Calculated properties

When substitutional tungsten on the silicon site (WSi) in 4H-silicon carbide in P63mc, hexagonal (4H polytype, charge 0, spin 1, on the quasi-cubic site of Si, about C3v symmetry, nucleus: C with 3 Si at 1.86 to 1.87 Å and 1 W at 2.02 Å, 2.02 Å from the atom with the most spin, mean of 3 alike) is calculated with DD-PBE0 on HSE06 geometries, the carbon-13 contact hyperfine coupling is -11.3 MHz, the ¹³C anisotropic hyperfine parameter b (A∥ = a + 2b) is 0.69 MHz and the N↑ − N↓ in the atom's Voronoi cell is 0.054 electrons.
We ran r²SCAN on HSE06 geometries on interstitial C next to interstitial H in C in Fd-3m (charge 0, spin 1/2, about Cs symmetry, nucleus: C with 3 C at 1.32 to 1.42 Å, part of the defect and with the most spin) (remark: in a test radical the isotropic part was over 25% off the all-electron value) and found that its carbon-13 contact hyperfine coupling is 136 MHz and its ¹³C anisotropic hyperfine parameter b (A∥ = a + 2b) is 82.1 MHz.